Computed values

ordered KTa₀.₅Nb₀.₅O₃ in P4mm was studied in DD-r²SCANH with spin-orbit coupling, where its calculated band gap equals 3.66 eV. As measured, KTa0.5Nb0.5O3 (alloy) has a band gap of 3.6 eV.
Mg₁₆Hf₁₅CrB₆₄ in P6/mmm was studied in r2SCAN meta-GGA, where its average volume per atom equals 9.8 Å³/atom.
Within r2SCAN meta-GGA, Zn19Hf11Zr8TaN40 in Cm is found to have an average volume per atom of 12.2 Å³/atom.
GdMgAlO₄ in Pmc2₁ was studied in r2SCAN meta-GGA, where its average volume per atom equals 10.3 Å³/atom.
Within HSE06 hybrid DFT, Mg10Ni5Sc4O21 in C2/m is found to have a formation energy per atom of -2.67 eV per atom.
Within HSE06 hybrid DFT, SbO₂(OH)·H₂O in P2₁ is found to have a calculated smallest direct gap of 4.44 eV.
Cd2InTaO6 in R3 (no spin) was studied in r2SCAN meta-GGA, where its calculated smallest direct gap equals 2.72 eV.
Sr₃Pt₂Sb₂Cl₂ in R3̄m was studied in r²SCAN+rVV10, where its formation energy per atom equals -1.62 eV per atom.
Within r2SCAN meta-GGA, Mn2Ir3Ga2 in Immm is found to have a ρ of 13.98 g/cm^3, an energy above the lowest-energy combination of other phases of 52 meV atom⁻¹, a cohesive energy of 5.21 eV per atom and an electronic density of states at the Fermi level N(EF) of 0.64 per eV per atom.
Within r2SCAN meta-GGA, ordered W₀.₅Mo₀.₅S₂ in Pnma is found to have an average volume per atom of 19.3 Å³/atom.
CsAs₂S₃ in Pmmn was studied in HSE06 hybrid DFT, where its calculated band gap equals 2.49 eV.
A manganese dopant on a germanium site in beta-cristobalite-type GeO₂ in I4̄2d was studied in r²SCAN, against HSE06's band edges, where its donor ionization energy equals 3.14 eV, its EA − EV equals 4.03 eV and its Mn defect level depth (deepest level) equals 2.63 eV.